First-principles data

Pb2SeSO6 in Pm by optB88-vdW => longitudinal acoustic velocity (polycrystalline average) 3.660 km/s, isotropic aggregate VS 1.880 km/s, θD from the mean sound velocity 249.8 K
rock-salt SnTe in Fm-3m by GGA-PBE => longitudinal acoustic velocity (polycrystalline average) 3.538 km/s, isotropic aggregate VS 2.104 km/s, θD from the mean sound velocity 216.5 K; vs observed: longitudinal speed of sound = 3.23 km/s (298 K), transverse speed of sound = 1838 m/s, or 1.838 km/s, Debye temperature = 184 K (from elastic constants, ultrasonic pulse echo)
triclinic Ga₄B₂Sb₃P₃ in P1 by PET-MAD-S 1.6 (machine-learned potential) => longitudinal acoustic velocity (polycrystalline average) 5.388 km/s, isotropic aggregate VS 3.238 km/s, θD from the mean sound velocity 390.6 K
rock-salt PbS by SevenNet-0 (machine-learned potential) => longitudinal acoustic velocity (polycrystalline average) 3.304 km/s, isotropic aggregate VS 1.764 km/s, θD from the mean sound velocity 195.2 K; vs observed: longitudinal speed of sound = 3460 m/s (NaCl type), transverse speed of sound = 1910 m/s, or 1.91 km/s (NaCl type), Debye temperature = 227 K (cubic, single crystal)
rhombohedral Si₃Ge₃N₈ in R3̄m by MACE-MPA-0 (machine-learned potential) => longitudinal acoustic velocity (polycrystalline average) 9.884 km/s, isotropic aggregate VS 6.210 km/s, θD from the mean sound velocity 971.0 K
cubic Hg₃CdSe₄ in P4̄3m by GGA-PBE (remark: doubtful) => longitudinal acoustic velocity (polycrystalline average) 2.906 km/s, isotropic aggregate VS 1.308 km/s, θD from the mean sound velocity 140.4 K
YLuTa2O8 in P2 by GGA-PBE => longitudinal acoustic velocity (polycrystalline average) 4.311 km/s, isotropic aggregate VS 2.463 km/s, θD from the mean sound velocity 351.0 K
tetragonal Sr₃BaF₄Cl₄ in I4mm by GGA-PBE => longitudinal acoustic velocity (polycrystalline average) 4.235 km/s, isotropic aggregate VS 2.254 km/s, θD from the mean sound velocity 270.0 K